PBEsol gives Au3Ag2In [P-6m2] a lowest zone-centre optic mode frequency (negative when imaginary) of 32.17 1/cm.